According to DFT-r2SCAN, As1 B2 Ir5 Mg2 in P4/mbm has a density of states at the Fermi level with spin-orbit coupling of 0.26 per eV per atom. According to r2SCAN+rVV10, C10H18CdO9 in C2/c has an E_hull of 82 meV atom⁻¹, a cohesive energy of 4.53 eV atom⁻¹ and a density ρ of 1.95 g cm⁻³. At the DFT-r2SCAN level, Ba1 Bi2 Mo4 O16 in C2/c shows a barium 5p occupation number per atom of 5.9, a centre of gravity of the occupied Ba 5p states with respect to the top of the valence band of -10.10 eV, a bismuth 6s occupation number per atom of 1.8, a centre of gravity of the occupied Bi 6s states with respect to the top of the valence band of -7.85 eV, a bismuth 6p occupation number per atom of 1.1 and a centre of gravity of the occupied Bi 6p states with respect to the top of the valence band of -4.06 eV. According to DFT-r2SCAN, SrNiSi2 in R-3m has a mean atomic volume of 18.9 A^3/atom. At the r2SCAN+rVV10 level, Na4 Po1 S1 in I41/amd shows an electric field gradient (EFG) Vzz at sulfur nuclei of 0.59 ×10²¹ V/m², an EFG asymmetry (S) of 0.00, an unsigned quadrupole coupling constant (QCC) of S of 0.990 MHz and a max. NQR freq. (S) of 0.495 MHz. According to DFT-r2SCAN, Au3 Ca1 Sb2 in Immm has an average QTAIM charge of Ca of 1.45 e, an average QTAIM charge of Au of -0.64 e and an average QTAIM charge of Sb of 0.23 e. At the DFT-r2SCAN level, Ba6 Ge1 Sn2 in P-62m shows an imaginary part of the interband dielectric function at 0.5 eV of 6.2, an imaginary part of the interband dielectric function at 0.75 eV of 4.4, an imaginary part of the interband dielectric function at 1 eV of 11, an imaginary part of the interband dielectric function at 1.25 eV of 18, an imaginary part of the interband dielectric function at 1.5 eV of 21 and an imaginary part of the interband dielectric function at 2 eV of 14. According to DFT-r2SCAN, Ga5 La2 Ni4 in Fmmm has a mean atomic volume of 17.1 A^3/atom. According to DFT-r2SCAN, Pr1 Pt1 Si1 in I41md has an absorption cross section per unit volume of a small sphere in water from 400 to 700 nm of 24 μm²/μm³ and an absorption cross section per unit volume of a small sphere in water from 700 to 1350 nm of 6.3 μm²/μm³. At the DFT-r2SCAN level, Zr2NiGa2 in C2/m shows a mean atomic volume of 17.2 A^3/atom. According to DFT-r2SCAN, Cu2 Ga2 Sc2 Y1 in R-3m has a spectral extent of optical hyperbolicity of 0.00 eV and an interband ε2 averaged over 800–2500 nm of 32. According to DFT-r2SCAN, Ir1 Y1 Zn1 in P-62m has a CIE L* of 80, a CIE a* of 2, a yellowness (b*) of 0.00 and a C* (CIELAB color) of 2.